Simulation summary

crystal; system; method; remark; result
intermediate in the aqueous cleavage of the Si-F bond of Si(OH)3-F by water; "no further explicit waters, etchant at 1 mol/L, associative path; at this point: adduct"; B3LYP-D4/C-PCM; -; Si-F distance (bond to the leaving group) 1.680 Å
β-Si3N4(0001) with 6.0 Si-H and 6.0 NH per 100 Å²; etch step (*N)2(*NH)SiH + HF(g) + NH3(g) → (*N)(*NH)SiHF + *NH + NH3(g) (HF breaking the Si-N back bond (to *N), with NH3 as the proton's relay), in-plane cell area of 1.50 nm²; r2SCAN+rVV10; not checked against measurements; "co-adsorption energy of both molecules before reaction (negative if bound) -1.18 eV; reaction energy (from the separated reactants to the separated products) -0.09 eV; reaction energy (from the separated reactants to the separated products, at the best site found) -0.52 eV; reaction energy (from the separated reactants to the adsorbed products, before desorption) -0.42 eV"
bare, unpassivated (111) Cu2O; "C atom (in CH3O3S; bonded to 3 H and S) of reacted MeSO3H (split into CH3O3S (on Cu) and H (on O)), adsorbed at a surface density of 0.81 × 10¹⁴ per cm²"; HSE06 ΔSCF on r2SCAN+rVV10 geometries; "not checked against measurements; another termination may be more stable; the surface is metastable, as it has a lower form; includes a rearrangement of the slab; other products may be lower; less sure, as electrons probably drifted into a level that the hole pulls down"; core-level C 1s binding-energy shift (relative to C bonded to 3 H and S in gaseous MeSO3H) -1.23 eV
reaction Ru(dmbd)(CO)3* + O* → Ru(CH3C(CH)C(CH2)CH3)(CO)3* + OH* on Ru(10-15) precovered with 5.9 O per nm²; 1.69 nm² cell, dmbd: 2,3-dimethylbutadiene; optB88-vdW//rev-vdW-DF2; "the same calculation in rev-vdW-DF2 missed its lab check on clean surfaces' barriers; the layer rearranges into a higher form than its reference, and a lower one may exist; the search may have missed a lower arrangement of the layer; the clean surface was searched harder than the layer; only an estimate, as no saddle converged; it binds differently on the clean surface; the clean surface's cell may differ in width"; energy of the transition state less that on the clean surface, both relative to the gas 2.56 eV
bare GaP(110); "etch step *PH2 + *PH → *P + PH3(g) (PH3 forming from PH2 and a neighbouring PH; once the site has reacted with 3 HF), 1.25 nm² cell"; rev-vdW-DF2//r2SCAN+rVV10; "not checked against measurements; a better way to the gas may need less; the product's form varies between like surfaces"; desorption energy of the gaseous product 1.23 eV
transition state of the gas-phase ligand exchange TiH(CH3)Cp2 + SiH4 → TiH2Cp2 + SiH3CH3; singlet PES; ωB97X-D3(BJ); -; "Si-C distance (forming bond) 2.13 Å; Si-C Mayer bond order (forming bond) 0.62"
non-crystalline In–Ga–Zn oxide with [In]:[Ga]:[Zn] = 3:1:1; "H atom (neighbours Zn at 1.60 Å (which has 3 O), In at 2.25 Å (4 O); nearest O at 2.68 and 2.77 Å) at an O vacancy holding one H (charge -1; as H on metal; the missing O was bonded to 2 In and 2 Zn; nearest metals Zn at 1.7 Å, In at 2.2 Å, Zn at 2.3 Å, In at 2.6 Å and Zn at 3.7 Å)"; DFT (r2SCAN); "such values missed their lab check, which had only other elements; a learned potential made the glass; it may ionize in a larger cell; metals trap two of the electrons, and in HSE06 such forms are almost never as stable as charge +1"; "quadrupole coupling C_Q of ²H 0.072 MHz; field-gradient asymmetry η 0.04"
rutile titania; O vacancy next to a substitutional Mg impurity at the Ti site (VO–MgTi), charge -1, spin 1/2, about C1 symmetry, nucleus: O with 3 Ti at 1.88 to 2.05 Å, 2.05 Å from the atom with the most spin, mean of 2 alike; hybrid DFT (HSE06); -; net p spin on the atom (in its PAW sphere) -0.006 electrons